DFT results

cubic Hf₃SiO₈ in P-43m, No. 215, bismuth at the silicon position, site fraction 1/4 / PBEsol / M_tot per cell: 1 μ_B / max. atomic spin moment m_s: 0.159 μ_B
monoclinic Fe₃Ni in P2/m, No. 10 / HSE06 / M_tot per cell: 38.66 μ_B / max. atomic spin moment m_s: 3.094 μ_B
trigonal CaFeTeO₆ in P312, No. 149, neutral hydrogen interstitial defect, supercell size: 27 atoms / HLE17 / M_tot per cell: 13 μ_B / max. atomic spin moment m_s: 3.657 μ_B
δ-SrSiO₃, lutetium at the strontium position (site 3 of 3), site fraction 1/6 / r2SCAN+rVV10 / M_tot per cell: 0.999 μ_B / max. atomic spin moment m_s: 0.113 μ_B
Li5CrCl8 in Cmmm, neutral Li vacancy (site 2 of 2), 28-atom cell / mBJ / M_tot per cell: 5 μ_B / max. atomic spin moment m_s: 2.430 μ_B
orthorhombic Cs₄Cu₂SbBi in Amm2, No. 38, zinc at the copper position, doped with 25% zinc / LDA (remark: doubtful: the moment doesn't fit the electron count, so bands are partly filled on this k-mesh) / M_tot per cell: 0.544 μ_B / max. atomic spin moment m_s: 0.164 μ_B
orthorhombic Sc₂S₂BrI in Pmm2, No. 25, selenium at the bromine position, site fraction 1/4 / rVV10 / M_tot per cell: 0.999 μ_B / max. atomic spin moment m_s: 0.486 μ_B
ecandrewsite (ZnTiO₃), rhenium at the zinc position, site fraction 1/8 / WC / M_tot per cell: 1 μ_B / max. atomic spin moment m_s: 0.949 μ_B
trigonal Sn₄Ge₃Si₅ in P3m1, No. 156, arsenic at the silicon position (site 5 of 5), site fraction 1/15 / r2SCAN+rVV10 (remark: doubtful) / M_tot per cell: 0.319 μ_B / max. atomic spin moment m_s: 0.027 μ_B
orthorhombic In₅GaAs₄Sb₂ in Pmm2, No. 25, neutral indium monovacancy (site 1 of 5), supercell size: 24 atoms / optPBE-vdW (remark: doubtful) / M_tot per cell: 0.457 μ_B / max. atomic spin moment m_s: 0.037 μ_B
monoclinic In₃AlN₄ in Pm, No. 6, mercury at the aluminum position (site 1 of 2), site fraction 1/4 / DSH / M_tot per cell: 1 μ_B / max. atomic spin moment m_s: 0.466 μ_B
hexagonal KCuS in P6₃/mmc, No. 194, neutral copper on the sulfur site, supercell size: 24 atoms / HSE06 (remark: doubtful) / M_tot per cell: 0.500 μ_B / max. atomic spin moment m_s: 0.044 μ_B